Computed values

Within r²SCAN+U, monoclinic magnesium dititanate (C2/c) is found to have a total magnetic moment per atom of 0.0 μB/atom.